Simulation summary

[HSE06 hybrid DFT] K3MgH5 (I4/mcm): calculated bandgap = 4.43 eV
[HSE06 hybrid DFT] Na2TlSn2Cl7 (Imm2): calculated bandgap = 2.48 eV
[GW (G0W0@r²SCAN)] SrAg2SiSeS3 (P1): calculated bandgap = 1.72 eV
[HSE06 hybrid DFT] CuCd2(AsO4)2 (P-1): calculated bandgap = 3.63 eV
[HSE06 hybrid DFT] CoRhSi (Cmcm): calculated bandgap = 0.00 eV
[HSE06 hybrid DFT] LaZn3As3 (R-3): calculated bandgap = 1.12 eV
[HSE06 hybrid DFT] SrV2O6 (strontium metavanadate) (Pnma): calculated bandgap = 4.33 eV
[HSE06 hybrid DFT] C34H26Co2N8O10 (P-1): calculated bandgap = 3.93 eV
[HSE06 hybrid DFT] Ca2ZnFeSi4O12 (C2): calculated bandgap = 3.54 eV
[HSE06 hybrid DFT] Ba4Ti11O26 (P1): calculated bandgap = 4.20 eV
[HSE06 hybrid DFT] C11H14N2O2 (C2/c): calculated bandgap = 5.23 eV
[HSE06 hybrid DFT] ordered HgSb0.5P0.5 (R3m): calculated bandgap = 0.00 eV